Computed values

| Compound | Symmetry | Theory | Remark | ΔH_mix relative to Zr2Co (I4/mcm) and Zr2Ni (I4/mcm) [meV per atom] |
|---|---|---|---|---|
| Co3NiZr8 | #89 | DFT-LDA | doubtful: it includes the strain energy of another functional's geometry | -1.140 |